Compound	Case	Method	Remark	Result
Hf(NMe2)4 adsorbed on graphite(0001)	molecularly adsorbed at 0.77 per nm²	RPBE-D3//r2SCAN+rVV10	not checked against measurements	energy of adsorption, negative when adsorption is favorable -0.75 eV
cyclo[CH(SiI₃)CHCHCHCH](ads) on Ti₅Si₃(0001), Si/Ti-terminated	-	rev-vdW-DF2	this method missed its lab check; the program warned about an electronic state; some starts fell apart, so it may be short-lived	Ead (negative = bound) -2.50 eV; formation energy relative to HI(g), SiH₄(g), CH₄(g) and H₂(g) 1.31 eV
MoCl5 adsorbed on Si-terminated Mo3Si(110) precovered with 5.9 CH3 per nm²	1.35 nm² cell	rev-vdW-DF2	this method missed its lab check on clean surfaces; the layer rearranges into a higher form than its reference, and a lower one may exist	Ead (negative = bound) -2.37 eV
Si₂H₆ on the Ni-terminated (100) surface of δ-Ni₂Si (axes b < a < c) bearing 2.9 CH₂CHCH₂ species per nm²	1.05 nm² surface supercell	optB88-vdW//rev-vdW-DF2	the same calculation in rev-vdW-DF2 missed its lab check on clean surfaces; the layer rearranges into a higher form than its reference, and a lower one may exist; it may split as it lands	Ead (negative = bound) -1.56 eV; ΔΔE_ads vs. clean surface (positive = weaker binding) 1.15 eV
Mo((CH3)3CN)2Cl2 adsorbed on Mo(110) precovered with 9.1 NH per nm²	1.75 nm² surface supercell	rev-vdW-DF2	this method missed its lab check on clean surfaces; the layer rearranges into a higher form than its reference, and a lower one may exist; the layer has a lower arrangement that the search missed	Ead (negative = bound) -3.38 eV
SiCl₄ adsorbed on the Si-terminated TaSi₂(101̄2) surface pre-covered by 7.9 Cl nm⁻²	1.53 nm² surface supercell	RPBE//rev-vdW-DF2	the same calculation in rev-vdW-DF2 missed its lab check on clean surfaces; the surface itself rearranges; the layer rearranges into a lower form than its reference; may include a further rebuilding of the surface	Ead (negative = bound) 0.21 eV; ΔΔE_ads vs. clean surface (positive = weaker binding) -0.02 eV
GeH₄/GaN(101̄0) adsorption system with a bare substrate	molecularly adsorbed at 1.01 per nm²	RPBE-D3//r2SCAN+rVV10	not checked against measurements; at best metastable, as a reacted form is lower in r2SCAN+rVV10	energy of adsorption, negative when adsorption is favorable -0.43 eV
aniline adsorbed on GaAs(100)-(2×2), ending in As-S pairs	coverage 0.78 per nm², intact	r2SCAN+rVV10	not checked against measurements	energy of adsorption, negative when adsorption is favorable -0.67 eV
atomic Cl adsorbed on Co/Si-terminated CoSi(100) precovered with 1.3 iPr-amd per nm²	1.56 nm² cell, iPr-amd: N,N'-diisopropylacetamidinate	RPBE//rev-vdW-DF2	the same calculation in rev-vdW-DF2 missed its lab check on clean surfaces	Ead (negative = bound) -2.94 eV
CH3OH adsorbed on Ru(0001) precovered with 2.9 PF3 per nm²	1.02 nm² cell	r2SCAN+rVV10//rev-vdW-DF2	the same calculation in rev-vdW-DF2 missed its lab check on clean surfaces	Ead (negative = bound) -1.08 eV; ΔΔE_ads vs. clean surface (positive = weaker binding) -0.16 eV
AlCl₃ adsorbed on the Al-terminated Al₃Ti(110) surface pre-covered by 17.9 Ti nm⁻²	1.4 nm² surface supercell	r2SCAN+rVV10//rev-vdW-DF2	the same calculation in rev-vdW-DF2 missed its lab check on clean surfaces; the surface itself rearranges; may include the slab's own magnetism; the program warned about an electronic state; an adsorbed state may be short-lived; it may split as it lands	Ead (negative = bound) -3.64 eV; ΔΔE_ads vs. clean surface (positive = weaker binding) -1.50 eV
Si2Cl6 adsorbed on Si-terminated CoSi2(111) precovered with 3.6 CO per nm²	1.12 nm² cell	optB88-vdW//rev-vdW-DF2	the same calculation in rev-vdW-DF2 missed its lab check on clean surfaces	Ead (negative = bound) -0.83 eV; ΔΔE_ads vs. clean surface (positive = weaker binding) -0.18 eV
octafluorocyclobutane adsorbed on fluorinated bixbyite Y2O3(111), with 3.1 bridging F per nm²	molecularly adsorbed at 0.52 per nm²	ωB97M-V//r2SCAN+rVV10	not checked against measurements	energy of adsorption, negative when adsorption is favorable -0.64 eV
MgCp2 adsorbed on hydroxylated hexagonal La2O3(0001), with 10.0 OH per nm²	molecularly adsorbed at 0.83 per nm²	rev-vdW-DF2//r2SCAN+rVV10	not checked against measurements; partly dissociated, with a bond stretched by over 18%; one of several forms of this termination; the surface is metastable, as it has a lower form; a bond of the surface opens	energy of adsorption, negative when adsorption is favorable -1.44 eV
AlHBr2 adsorbed on Al-terminated D023-ZrAl3(110)	-	rev-vdW-DF2	this method missed its lab check	Ead (negative = bound) -2.34 eV; reaction energy of formation from solid aluminum, gaseous HBr and gaseous H₂ -3.98 eV
Cl adatom on Si-terminated NiSi₂(111) at an Si precoverage of 15.6 nm⁻²	1.15 nm² surface supercell	rev-vdW-DF2	this method missed its lab check on clean surfaces	Ead (negative = bound) -3.43 eV; ΔΔE_ads vs. clean surface (positive = weaker binding) 0.14 eV